When SrLa2HfO6 (R3) is calculated with DFT-PBEsol, the mean atomic volume is 16 Å^3/atom.